DFT results

crystal & symmetry & system & theory & density of states within about 0.4 eV of the Fermi level [states/eV per atom] \\
\hline
PdNi3Si4 & Pm, monoclinic & neutral Si_Ni center (site 3 of 3), 32-atom cell & GGA-PBE & 0.326 \\